First-principles data

We ran r2SCAN on HSE06 geometries on interstitial Tc in diamond cubic Si (space group Fd-3m) (charge -1, spin 1, about Td symmetry, nucleus: Si with 4 Si at 2.35 to 2.36 Å, 8.17 Å from the atom with the most spin, mean of 12 alike) (remark: sensitive to the k-mesh) and found that its Voronoi spin population of the atom is 0.006 electrons.